Compound; Case; Functional; Remark; E_vac − E_VBM [eV]
BiSbSe2Te; 2D slab; PBE+D3(BJ); -; 5.70
zirconium disulfide; 2D slab, on the lattice of SnS2; WC; -; 6.42
GeSe; sheet; LDA; -; 4.42
zinc tin oxide (ZnSnO2); 2D slab; LDA; -; 5.44
CdF2; sheet, +3.2% uniaxial strain along a shortest lattice vector; RPBE; -; 8.49
GeWTe3; 2D slab; PBE; -; 4.31
Ga3Se2S; 2D slab; r2SCAN+D3(BJ); doubtful; 6.12
bismuth sulfide; 2D slab, -2% biaxial strain in its plane; HSE06; -; 6.32
WSSe; 2D slab; PBEsol; doubtful; 5.11
InCr2FeO4I4; 2D slab; r2SCAN+rVV10; not the ground state; 5.39
WSeTe; 2D slab; PBE; doubtful; 5.28
PTeBiSe2; 2D slab; HSE06; doubtful; 5.08
copper(II) fluoride; 2D slab, +2.4% biaxial strain in its plane; HSEsol; -; 9.79
BiSbS3; sheet; LDA; -; 6.42
ordered AsSbSe0.5S1.5Te; 2D slab; PBEsol; doubtful; 5.92
cadmium chloride; 2D slab; PBE; -; 8.03